Compound	Symmetry	Case	Functional	Remark	Result
ordered In0.5Al0.5Sb	P3m1, No. 156	biaxially strained by -2.25% in the (0001) plane, cell otherwise fixed	PET-OMat-S (machine-learned potential)	-	E_strain 11.45 meV per atom; mean in-plane stress (negative in compression) -2.568 GPa
SrCoF6	R-3m	+1.5% uniaxial strain along [1-100]	PBEsol	doubtful	E_strain 0.408 meV per atom; stress along the uniaxial loading direction (positive for tension) 0.611 GPa
Li6S2Se	I4/mmm	-1.5% biaxial strain in the (001) plane	r²SCAN	-	E_strain 2.133 meV per atom; mean in-plane stress (negative in compression) -1.439 GPa
Cu2GaAlSe4	I-4	+3.6% shear strain between [110] and [001]	r²SCAN	-	E_strain 3.838 meV per atom; τ 1.571 GPa
ordered PbSe0.5Te0.5	Pmm2, No. 25	ε_[010] = +0.8%, uniaxial	GFN1-xTB (tight binding)	-	E_strain 1.340 meV per atom; stress along the uniaxial loading direction (positive for tension) 1.859 GPa
CaAl2O4	P21/m	+2.4% uniaxial strain along [100]	rigid-ion Morse (force field)	-	E_strain 5.737 meV per atom; stress along the uniaxial loading direction (positive for tension) 7.361 GPa
Cd2STe	P-4m2	+3.6% uniaxial strain along [100]	LDA	-	E_strain 5.140 meV per atom; stress along the uniaxial loading direction (positive for tension) 1.657 GPa
3R-copper aluminum oxide	-	+2% equibiaxial strain in (10-10)	r²SCAN	-	E_strain 11.74 meV per atom; mean in-plane stress (negative in compression) 9.146 GPa
silver aluminum sulfide (AgAlS2)	P3m1, No. 156	-1% equibiaxial strain in (10-10)	r²SCAN+D3(BJ)	-	E_strain 2.074 meV per atom; mean in-plane stress (negative in compression) -1.850 GPa
Cd2SnSiP4	I-4	-2.4% biaxial strain in the (110) plane	PET-OMat-S (machine-learned potential)	-	E_strain 10.65 meV per atom; mean in-plane stress (negative in compression) -3.036 GPa
strontium telluride (SrTe)	P6_3/mmc, No. 194	ε_[11-20] = -1.2%, uniaxial	PET-MAD-S 1.6 (machine-learned potential)	-	E_strain 0.752 meV per atom; stress along the uniaxial loading direction (positive for tension) -0.524 GPa
γ′-GaSe	R-3m	-3% biaxial strain in the (0001) plane	rev-vdW-DF2	-	E_strain 16.93 meV per atom; mean in-plane stress (negative in compression) -3.572 GPa